| compound | space group | system | method | vacuum work function [eV] |
|---|---|---|---|---|
| HfZrS2Te2 | - | neutral point defect V(Te) (next to 2 Hf and 1 Zr) in a sheet, 36-atom cell | HSE06 | 4.71 |
| Ru2IrSi3 | P4/mmm | (110) facet, 4.2 Å film | PBEsol | 5.07 |